tetragonal Hf4C3N(110) [P4/mmm, tetragonal], 11.4 Å thick film by HSE06 (remark: doubtful: it includes the strain energy of another functional's geometry) => surface energy per unit area 1.72 J m⁻²
orthorhombic AlIn2Sb3(100) [Pmmn, orthorhombic], 7.5 Å thick film by PBEsol => electronic DOS in a window of about ±0.2 eV centered on the Fermi energy 0.437 states/eV per atom